Computed values

| Formula | Case | Theory | Remark | Result |
|---|---|---|---|---|
| bare Pt(111) surface | surface Pt atom (bonded to 9 Pt, and to O of the adsorbate; 0.1 Å above the adsorbate-free surface's top heavy atom; one of 5 alike) beside the adsorbed product of the step RuO4 → RuO3* + O*, θ = 0.94 nm⁻² | RPBE ΔSCF on r2SCAN+rVV10 geometries | its lab check passed, but had no case like this; the program warned about the relaxation's electronic state; the product may have lower forms | core-level Pt 4f7/2 binding energy (from the Fermi level, calibrated to one measured line) 71.24 eV; core-level Pt 4f7/2 binding-energy shift (relative to the substrate's own line) 0.18 eV |
| bare Ru(0001) surface | Pt atom (in C2H6Pt; bonded to 2 C, and to 3 Ru of the surface) of reacted Pt(MeCp)Me3 (split into C2H6Pt (on Ru), C6H7 (on Ru) and CH3 (on Ru)), θ = 0.99 nm⁻² | PBEsol ΔSCF on r2SCAN+rVV10 geometries | its lab check passed, but had no case like this; its calibration, in a metal, may not carry over; other products may be lower; less sure for a transition metal in a compound | core-level Pt 4f7/2 binding energy (from the Fermi level, calibrated to one measured line) 71.60 eV |